DFT results

## BaNCSCl(010) surface [P2₁/m], 9.1 Å thick film
PET-OMat-S (machine-learned potential) results
surface energy: 0.23 J/m²

## HfSnO₄(010) surface [Pnc2], 7.3 Å thick film
PBE results
surface energy: 1.74 J/m²

## K₄ZnP₂(11-20) surface [R-3m], 8.5 Å thick film
r2SCAN results
surface energy: 0.36 J/m²

## Au3In [Pmmn], (100) surface, 7.1 Å film
PET-MAD-S 1.6 (machine-learned potential) results
surface energy: 0.73 J/m²

## Ni₂GeSi(010) surface [P2₁/m], 6.8 Å thick film
SevenNet-l3i5 (machine-learned potential) results
surface energy: 1.44 J/m²

## InGaPAs(11-20) surface [R3m], 6.2 Å thick film
PBE results
surface energy: 0.60 J/m²

## Li2O [Fm-3m], (111) surface, 10.6 Å film
PBEsol results
surface energy: 0.61 J/m²

## LaRu2P2 [I4/mmm], (101) surface, 7.5 Å film
LDA results
remark: doubtful: it includes the strain energy of another functional's geometry
surface energy: 1.87 J/m²

## Ni₃In₂Bi₂(001) surface [C2/m], 10.2 Å thick film
PBEsol results
surface energy: 0.87 J/m²

## In₅P₃Sb₂(11-20) surface [R3m], 8.7 Å thick film
PET-OMAD-S (machine-learned potential) results
surface energy: 0.47 J/m²

## LuAuSn [F-43m], (110) surface, 7.1 Å film
PET-OMAD-S (machine-learned potential) results
surface energy: 1.24 J/m²

## Cu₂Al₃(0001) surface [P-3m1], 20.0 Å thick film
SevenNet-l3i5 (machine-learned potential) results
surface energy: 1.23 J/m²

## HfZrCN [R3m], (11-20) surface, 8.1 Å film
PBEsol results
surface energy: 3.32 J/m²

## hcp Ag [P63/mmc], (0001) surface, 12.1 Å film
WC results
remark: doubtful: it includes the strain energy of another functional's geometry
surface energy: 1.01 J/m²
experiment: Ag (Fm-3m): mean surface energy 1.14 J/m² (crystal-vapour)

## zincblende InN(110) surface, 8.8 Å thick film
revPBE+D3(BJ) results
remark: doubtful: it includes the strain energy of another functional's geometry
surface energy: 1.79 J/m²

## NaSn₂As₂(11-20) surface [R-3m], 4.1 Å thick film
r2SCAN results
remark: doubtful: it includes the strain energy of another functional's geometry
surface energy: 0.55 J/m²